Computed values

Task: estimate the B3LYP-D4/C-PCM result for the intermediate of the Si(OH)₃-OSi(OH)₃ + H₃PO₄ reaction (SiO₂ cluster model, Si–O cleavage, in water) (no further explicit waters, etchant at 1 mol/L, associative path; at this point: adduct).
Answer: d(Si–O) for the bond to the leaving group 2.061 angstrom

Q: What does B3LYP-D4/C-PCM give for the first intermediate in the aqueous cleavage of the Si-O bond of Si(OSiH3)(OH)F-OSiH3 (a cluster model of SiO2) by two HF (3 further explicit waters, etchant at 1 mol/L, its parts already together, associative path; at this point: adduct)?
A: The d(Si–O) for the bond to the leaving group is 1.672 angstrom.

Task: estimate the B3LYP-D4/C-PCM result for the third activated complex of the reaction in which HF splits the silicon–oxygen bond of SiF₃-OSi(OH)₃ (a cluster mimicking SiO₂) in aqueous solution (2 further explicit waters, etchant at 1 mol/L, associative path; at this point: Si-O breaks and H transfer).
Answer: d(Si–O) for the bond to the leaving group 2.619 angstrom and imaginary frequency (absolute value) 68 cm⁻¹

Task: estimate the B3LYP-D4/C-PCM result for the first transition state in the aqueous cleavage of the Si-O bond of Si(OH)3-OGe(OH)3 (a cluster model of SiGe's oxide) by HO2⁻ (keeping its O-O bond) (3 further explicit waters, etchant at 1 mol/L, associative path; at this point: Si-O forms).
Answer: d(Si–O) for the bond to the leaving group 1.639 angstrom, imaginary frequency (absolute value) 156 cm⁻¹, interatomic distance r(Si-O) for the developing bond 2.383 angstrom and forming bond–leaving group bond angle 83 degrees

Task: estimate the B3LYP-D4/C-PCM result for the third intermediate in the aqueous cleavage of the Si-O bond of SiF3-OSi(OH)3 (a cluster model of SiO2) by HF2⁻ (6 further explicit waters, etchant at 1 mol/L, associative path; at this point: adduct).
Answer: d(Si–O) for the bond to the leaving group 1.917 angstrom

Q: What does B3LYP-D4/C-PCM give for the second TS in the Si-O bond-breaking reaction of the SiO₂ model cluster Si(OSiH₃)(OH)₂-OSiH₃ with HF₂⁻(aq) (6 further explicit waters, etchant at 1 mol/L, associative path; at this point: H transfer)?
A: The d(Si–O) for the bond to the leaving group is 1.880 angstrom and the imaginary frequency (absolute value) is 74 cm⁻¹.

Task: estimate the ωB97X-D3(BJ) result for the product complex of the gas-phase ligand exchange Cu(dmap)2 + SiH2I2 → Cu(dmap)I + SiH2IOCH(CH2N(CH3)2)(CH3) (doublet; dmap: 1-dimethylamino-2-propoxide).
Answer: d(Si–O) for the bond formed by the reaction 1.65 angstrom and bond order (Mayer) of the Si–O bond formed on going from reactants to products 1.07

Task: estimate the B3LYP-D4/C-PCM result for the first transition state in the aqueous cleavage of the Si-O bond of Si(OH)2F-OSiH3 (a cluster model of SiO2) by HF2⁻ (4 further explicit waters, etchant at 1 mol/L, associative path; at this point: Si-F forms).
Answer: d(Si–O) for the bond to the leaving group 1.633 angstrom, imaginary frequency (absolute value) 154 cm⁻¹, interatomic distance r(Si-F) for the developing bond 2.311 angstrom and forming bond–leaving group bond angle 81 degrees

Task: estimate the ωB97X-D3(BJ) result for the HfH₂(CH₃O)₂ + SiH₄ → HfH₃(CH₃O) + SiH₃OCH₃ TS (ligand exchange, gas phase) (on the singlet surface).
Answer: Si···O separation in the nascent bond 1.86 angstrom and Mayer bond order between the bond-forming Si and O atoms 0.57

Task: estimate the B3LYP-D4/C-PCM result for the first transition state in the aqueous cleavage of the Si-O bond of SiF3-OHf(OH)3 (a cluster model of a silicate of Hf) by OH⁻ (3 further explicit waters, etchant at 1 mol/L, associative path; at this point: Si-O forms and H transfer).
Answer: d(Si–O) for the bond to the leaving group 1.580 angstrom, imaginary frequency (absolute value) 173 cm⁻¹, interatomic distance r(Si-O) for the developing bond 2.206 angstrom and forming bond–leaving group bond angle 86 degrees

Task: estimate the ωB97X-D3(BJ) result for the protolytic elimination of HBr from SiBr₄ + H₂O₂ to form SiBr₃OOH in the gas phase.
Answer: length of the newly formed Si–O bond in the first product 1.66 angstrom, Mayer's bond order for the new silicon-oxygen bond in the first-listed product 1.27, Hirshfeld charge of Si in the first product 0.32 e, interatomic distance R(H-Br) of the newly created bond in the second product 1.42 angstrom and BO_Mayer(H–Br) of the new bond in product 2 0.99

Task: estimate the B3LYP-D4/C-PCM result for the second transition state in the aqueous cleavage of the Si-O bond of Si(SiH3)3-OH (a cluster model of silicon) by water (3 further explicit waters, in pure water, associative path; at this point: Si-O breaks and 2 H transfers).
Answer: d(Si–O) for the bond to the leaving group 1.835 angstrom and imaginary frequency (absolute value) 575 cm⁻¹